We ran r²SCAN on He in an interstitial position (He_i) in tungsten (W) in Pm-3n (another low-energy configuration, He with 4 neighboring W, 1.61 Å from the closest W site of the perfect crystal) (remark: not checked against measurements) and found that its relative energy E_rel with respect to the site most favoured by r2SCAN (He with 4 neighbouring W, no zero-point correction) is 0.08 eV. We ran r²SCAN on B in an interstitial position (B_i) in tantalum hemicarbide (Ta2C) in P-3m1 (other low-energy position, B in place of a host C pushed off-site, B neighbors Ta ×6 and C ×1, B offset 0.11 Å from the nearest regular C lattice site) (remark: not checked against measurements) and found that its energy above the r2SCAN ground-state configuration (B coordinated by 6 Ta and 2 C, ZPE not included) is 0.02 eV.